Calculated properties

| compound | space group | case | theory | remark | result |
|---|---|---|---|---|---|
| La4SnSi3 | Cm | - | DFT (r2SCAN) | - | computed VBM–CBM gap 0.00 eV |
| ScWN₃ | P2₁/m, monoclinic | - | DFT (r2SCAN) | - | m* (hole polaron) 1.1 m_0 |
| LaPd₂Au₂Zn | Cmmm, orthorhombic | 197Au nuclear gamma resonance (NGR) spectrum | DFT (r2SCAN) | - | Au quadrupole splitting -2.65 mm/s; principal EFG component V_zz at the Au site -24.9 ×10²¹ V/m²; EFG asymmetry parameter η at the Au site 0.11 |
| Cu2MgSiSeS3 | Cm | holes | HSE06 + SOC | - | S (600 K, doping 1e+18 cm⁻³) 718 uV/K; S (600 K, doping 1e+19 cm⁻³) 520 uV/K; S (600 K, doping 1e+20 cm⁻³) 330 uV/K; S (600 K, doping 1e+21 cm⁻³) 167 uV/K |
| La₃AuAl₃Sn₂ | P6̄2m, hexagonal | 197Au nuclear gamma resonance (NGR) spectrum | DFT (r2SCAN) | - | Au quadrupole splitting -0.59 mm/s; principal EFG component V_zz at the Au site -5.60 ×10²¹ V/m²; EFG asymmetry parameter η at the Au site 0.00 |
| LaNi₁₂ | I4/mmm, tetragonal | - | r²SCAN + SOC | - | anisotropy constant K 0.44 MJ/m³; E_MAE 0.036 meV per magnetic atom; magnetic anisotropy field H_K 2.1 T; magnetic hardness parameter κ 1.40; theoretical (BH)_max 56 kJ/m³ |
| SrScPt2Cu | I-4m2 | - | DFT (r2SCAN) | - | principal EFG component V_zz at the Pt site 26.6 ×10²¹ V/m²; EFG asymmetry parameter η at the Pt site 0.48 |
| MnIrSe4 | P2/m | - | r²SCAN+rVV10 | - | magnitude of e²qQ/h at the Ir site 186 MHz; frequency of the uppermost Ir NQR line 94.9 MHz |
| CsKAu4P2 | I-4m2 | - | r²SCAN+rVV10 | - | principal EFG component V_zz at the Au site -57.6 ×10²¹ V/m²; EFG asymmetry parameter η at the Au site 0.53; magnitude of e²qQ/h at the Au site 761 MHz; frequency of the uppermost Au NQR line 398 MHz |
| orthorhombic bismuth metasilicate (100) on trigonal silicon nitride (101̄0) | - | - | r²SCAN+rVV10 with HSE06 band edges | this method missed its lab check | barrier height for electrons going from Si₃N₄ to Bi₂SiO₅ -3.25 eV |
| Na₃Ag₃W₂O₆F₆ | R3̄, rhombohedral | Nb on the W site (Nb(W)), chemical potentials set by the host's decomposition products | r²SCAN with HSE06 band edges | further charges may be stable | formation energy in the 0 charge state with the Fermi level at the valence band maximum 1.22 eV; formation energy in the -1 charge state with the Fermi level at the valence band maximum 2.50 eV |
| YTiIrO₆ | C2/c, monoclinic | - | r²SCAN shifted to the HSE06 gap | - | 589 nm absorption coefficient due to k-conserving transitions 19 per μm |